Compound & Symmetry & Method & Remark & Result & measured \\
\hline
CuIr & P-1 & BLYP & doubtful: it includes the strain energy of another functional's geometry & energy of formation 0.41 eV per atom & - \\
ZrO2 & I4/m & DFT-PBEsol & - & shear modulus (Hill average) 39.12 GPa; Young's modulus (Hill average) 104.4 GPa; elastic constant C11 165.6 GPa; elastic constant C12 117.7 GPa; elastic constant C13 45.87 GPa & ZrO2 (monoclinic, P21/c): shear modulus 97 GPa (polycrystal, extrapolated to zero porosity); ZrO2 (phase not stated): Young's modulus 190 GPa (298 K) \\